First-principles data

r2SCAN+U gives Co₄Li₃O₈ (space group No. 166) a Co–O nearest-neighbor distance of 1.87 Å and a Li–O nearest-neighbor distance of 2.09 Å.